Calculated properties

rhombohedral ordered Si0.5Ge0.25Sn0.25 in R3m, (11-20)-oriented surface, H-capped slab of thickness 4.1 Å | DFT (PBE) | theoretical band gap: 2.0 eV